First-principles data

Crystal & Space group & Functional & Result \\
\hline
Ca$_{2}$Ir$_{2}$GaAl$_{3}$ & Cm & DFT-r2SCAN & field gradient Vzz (Ga) 9.18 ×10²¹ V/m²; field gradient's asymmetry (Ga) 0.06; quadrupole coupling size (Ga) 38.0 MHz; highest NQR line (Ga) 19.0 MHz \\
Mg$_{2}$Zn$_{3}$Ga$_{8}$ & C2/m & DFT-r2SCAN & field gradient Vzz (Mg) -0.45 ×10²¹ V/m²; field gradient's asymmetry (Mg) 0.91; quadrupole coupling size (Mg) 2.14 MHz; highest NQR line (Mg) 0.575 MHz \\
GdPSe2S2 & P-1 & r²SCAN+rVV10 & field gradient Vzz (Gd) -7.57 ×10²¹ V/m²; field gradient's asymmetry (Gd) 0.77; quadrupole coupling size (Gd) 232 MHz; highest NQR line (Gd) 127 MHz; field gradient Vzz (P) -1.82 ×10²¹ V/m²; field gradient's asymmetry (P) 0.38 \\
potassium perchlorate & Pnma & DFT-r2SCAN & field gradient Vzz (K) -0.80 ×10²¹ V/m²; field gradient's asymmetry (K) 0.39; quadrupole coupling size (K) 1.17 MHz; highest NQR line (K) 0.601 MHz; field gradient Vzz (Cl) -0.18 ×10²¹ V/m²; field gradient's asymmetry (Cl) 0.72 \\
Ba$_{2}$Au$_{3}$Bi$_{5}$ & Ibam & r²SCAN+rVV10 & field gradient Vzz (Ba) 3.88 ×10²¹ V/m²; field gradient's asymmetry (Ba) 0.37; quadrupole coupling size (Ba) 22.2 MHz; highest NQR line (Ba) 11.3 MHz \\
FeRh$_{5}$Zn$_{2}$B$_{2}$ & P4/mbm & DFT-r2SCAN & field gradient Vzz (Fe) -3.15 ×10²¹ V/m²; field gradient's asymmetry (Fe) 0.35; field gradient Vzz (Zn) -1.24 ×10²¹ V/m²; field gradient's asymmetry (Zn) 0.18; quadrupole coupling size (Zn) 3.64 MHz; highest NQR line (Zn) 1.09 MHz \\
HgZnTe$_{2}$ & P-4m2 & r²SCAN+rVV10 & field gradient Vzz (Zn) 1.14 ×10²¹ V/m²; field gradient's asymmetry (Zn) 0.00; quadrupole coupling size (Zn) 3.37 MHz; highest NQR line (Zn) 1.01 MHz; field gradient Vzz (Te) -3.78 ×10²¹ V/m²; field gradient's asymmetry (Te) 0.32 \\
K$_{2}$Sn(AsO$_{4}$)$_{2}$ & P-3 & DFT-r2SCAN & field gradient Vzz (K) -2.22 ×10²¹ V/m²; field gradient's asymmetry (K) 0.00; quadrupole coupling size (K) 3.24 MHz; highest NQR line (K) 1.62 MHz; field gradient Vzz (Sn) -0.79 ×10²¹ V/m²; field gradient's asymmetry (Sn) 0.00 \\
La$_{3}$Ga$_{2}$Ge$_{3}$ & I4cm & DFT-r2SCAN & field gradient Vzz (Ga) 3.83 ×10²¹ V/m²; field gradient's asymmetry (Ga) 0.32; quadrupole coupling size (Ga) 15.8 MHz; highest NQR line (Ga) 8.04 MHz \\
YPd$_{5}$Ga$_{2}$ & I4/mmm & DFT-r2SCAN & field gradient Vzz (Y) -1.84 ×10²¹ V/m²; field gradient's asymmetry (Y) 0.00; field gradient Vzz (Ga) -3.42 ×10²¹ V/m²; field gradient's asymmetry (Ga) 0.00; quadrupole coupling size (Ga) 14.2 MHz; highest NQR line (Ga) 7.08 MHz \\
V$_{5}$Cr$_{4}$ & I4/mmm & DFT-r2SCAN & field gradient Vzz (Cr) 0.40 ×10²¹ V/m²; field gradient's asymmetry (Cr) 0.72; quadrupole coupling size (Cr) 1.46 MHz; highest NQR line (Cr) 0.789 MHz \\
CaTi4S8 & R-3m & DFT-r2SCAN & field gradient Vzz (Ca) -1.45 ×10²¹ V/m²; field gradient's asymmetry (Ca) 0.00; quadrupole coupling size (Ca) 1.43 MHz; highest NQR line (Ca) 0.306 MHz \\